Task: estimate the GFN1-xTB (tight binding) result for beta-Ag₂CdI₄ (I-42m, no. 121) (ε_biax = -1.2% in the (100) plane) (remark: without LO-TO splitting).
Answer: highest Γ-point phonon frequency 157 1/cm

Q: What does GGA-PBEsol give for ordered GeS₀.₂₅Se₀.₂₅Te₀.₅ (R3m, no. 160) (remark: doubtful: the cell is unstable against strain in DFT)?
A: The c11 is 49.61 GPa, the c12 is 69.25 GPa, the c13 is 7.32 GPa, the c33 is 38.99 GPa and the c44 is 12.62 GPa.

Task: estimate the LDA result for Cs2MoOF5 (I4mm) (-3.6% biaxial strain in the (001) plane).
Answer: largest atomic spin magnetic moment 0.812 μ_B, E_strain 5.478 meV atom⁻¹ and direction-averaged in-plane stress σ_ip (positive for tension) -1.373 GPa

Q: What does r²SCAN give for LiAuP₂ (C2/m, no. 12)?
A: The effective mass of electrons is 0.21 m_e.

Q: What does r²SCANh give for LiSnN (P6₃mc, no. 186)?
A: The calculated band gap E_g is 1.62 eV.

Task: estimate the HSE06 result for Ag2HgGeS4 (I-42m) (-3% biaxial strain in the (001) plane).
Answer: strain perpendicular to the (001) plane 3.829 %

Task: estimate the rVV10 result for NbPt₂Se₄Te₂ (C2/m, no. 12).
Answer: bulk elastic modulus 39 GPa

Task: estimate the SCAN result for Ti₄TaMo₃Al₂ (P4mm, no. 99).
Answer: density of states within about 0.2 eV of the Fermi energy 0.762 states/eV per atom

Q: What does r²SCAN give for WRu₅Al₄ (P4/mmm, no. 123)?
A: The density of states within about 0.2 eV of the Fermi energy is 0.668 states/eV per atom.

Task: estimate the r²SCAN result for ScO₂ (P-1, no. 2) (uniaxial [001] strain of +2%).
Answer: volume per atom 11.0 Å³ per atom

Q: What does r²SCAN give for La₈AgAuAl₂ (I4/mmm, no. 139)?
A: The density of states within about 0.4 eV of the Fermi energy is 0.960 states/eV per atom.

Q: What does r²SCAN give for ordered Hf₀.₅Zr₀.₅PtGa₂ (Amm2, no. 38) (pressure: 12 GPa)?
A: The maximum distance from Zr to its first-shell neighbors is 3.480 Å and the volumetric strain is -6.371 %.